crystal	symmetry	case	method	remark	result
Ni0.875Zn0.125O	Fm-3m	random alloy	r2SCAN+U	-	volume 9.2 Å³ per atom
dolomite CaMg(CO3)2	R-3	Li on Mg's site	r2SCAN with HSE06 band edges	further charges may be stable	transition level above valence band (0/-1) 1.88 eV; transition level below conduction band (0/-1) 5.33 eV
tetragonal praseodymium oxybromide (PrOBr)	P4/nmm	point defect v_Pr, under the most favorable growth conditions for the defect	r2SCAN+rVV10 with HSE06 band edges	-	formation energy with Fermi level at valence band top (charge -3) 10.14 eV
tetragonal Bi₂Cu₂O₂TeS	P4mm	(102) facet, terminated by O over Cu and Te, from the bulk band edges	r²SCAN	-	electron affinity 4.14 eV